Compound; Case; Method; Remark; Result
H_i near a-SiO2 on β-Ga2O3(010); z = 1.6 Å into a-SiO2 (z = 0 at interface 2), nearest bonded atoms 1 O at q = +1 and 1 Ga at q = -1; TASK; "one site in one model; includes a wider rearrangement of the stack; its depth differs with its charge; the same calculation in HSE06 missed its lab check"; thermodynamic transition level ε(+1/-1) relative to the β-Ga2O3 VBM 2.70 eV
O vacancy with added N near the interface of amorphous Al2O3 on β-Ga2O3(-201); 1.1 Å from interface 1 on the amorphous Al2O3 side; hybrid DFT (HSE06); "one site in one model; one charge is only metastable; the glass itself may hold the carrier; this method missed its lab check"; thermodynamic transition level ε(+3/+2) relative to the β-Ga2O3 VBM 0.66 eV